Computed values

HgIBr in Cmc2_1 was studied in r2SCAN+rVV10, where its volumetric mass density equals 6.33 g/cm^3, its energy above the convex hull of competing phases equals 6 meV atom⁻¹ and its E_coh per atom equals 1.66 eV atom⁻¹.
Within r2SCAN+rVV10, KF·2H2O in Pmc2_1 is found to have a volumetric mass density of 1.75 g/cm^3, an energy above the convex hull of competing phases of -5 meV atom⁻¹ and an E_coh per atom of 3.66 eV atom⁻¹. In the lab, it shows a density of 1.671 g/cm³ (orthorhombic).
Within r2SCAN+U, Co3Ca2O8 in P-1 is found to have a volumetric mass density of 4.43 g/cm^3.
NdSmO3 in Ibca was studied in r2SCAN, where its volumetric mass density equals 6.77 g/cm^3 and its energy above the convex hull of competing phases equals 2 meV atom⁻¹.
Within PBE, CoP2O6 in I4_122 is found to have a volumetric mass density of 1.41 g/cm^3 and an E_coh per atom of 5.19 eV atom⁻¹.
Within PBE, Bi3Rh in Im-3 is found to have a volumetric mass density of 10.34 g/cm^3, an energy above the convex hull of competing phases of 12 meV atom⁻¹, an E_coh per atom of 3.47 eV atom⁻¹ and a N(EF) of 0.127 per eV per atom. As measured, Bi3Rh (β) has a density of 11 g/cm³ (metastable phase, X-ray).
Within r2SCAN, KNiCoSe2 in C222 is found to have a volumetric mass density of 5.02 g/cm^3 and a N(EF) of 0.12 per eV per atom.
Within PBE, ZrSnS3 in Pnma is found to have a volumetric mass density of 3.99 g/cm^3, an energy above the convex hull of competing phases of -12 meV atom⁻¹ and an E_coh per atom of 4.84 eV atom⁻¹. As measured, it has a density of 4.302 g/cm³ (orthorhombic, calculated from X-ray cell).
Within r2SCAN, InO2H in Pmn2_1 is found to have a volumetric mass density of 6.12 g/cm^3, an energy above the convex hull of competing phases of -3 meV atom⁻¹ and an E_coh per atom of 4.18 eV atom⁻¹. Measurements on it find a density of 6.25 g/cm³ (X-ray density).
Within r2SCAN, LuRbSe2 in R-3m is found to have a volumetric mass density of 5.90 g/cm^3, an energy above the convex hull of competing phases of -177 meV atom⁻¹ and an E_coh per atom of 4.49 eV atom⁻¹.
ZrPt in Cmcm (no spin) was studied in r2SCAN, where its volumetric mass density equals 12.42 g/cm^3, its E_coh per atom equals 6.89 eV atom⁻¹ and its N(EF) equals 0.378 per eV per atom.
MoAlSi in P3112 was studied in r2SCAN, where its volumetric mass density equals 5.90 g/cm^3, its energy above the convex hull of competing phases equals 15 meV atom⁻¹, its E_coh per atom equals 5.03 eV atom⁻¹ and its N(EF) equals 0.54 per eV per atom.
Within r2SCAN+rVV10, VAgK2S4 in C2/c (treated as non-magnetic) is found to have a volumetric mass density of 2.99 g/cm^3 and an E_coh per atom of 3.89 eV atom⁻¹.
CrSbO4 in Cmmm was studied in PBE, where its volumetric mass density equals 5.91 g/cm^3, its energy above the convex hull of competing phases equals 12 meV atom⁻¹ and its E_coh per atom equals 4.82 eV atom⁻¹.
Within r2SCAN+U+rVV10, serrabrancaite (MnPO4·H2O) is found to have a volumetric mass density of 3.19 g/cm^3 and an energy above the convex hull of competing phases of -43 meV atom⁻¹.
Bi2Pb2PtPd3 in Cm was studied in r2SCAN, where its volumetric mass density equals 13.17 g/cm^3, its energy above the convex hull of competing phases equals 35 meV atom⁻¹, its E_coh per atom equals 3.79 eV atom⁻¹ and its N(EF) equals 0.32 per eV per atom.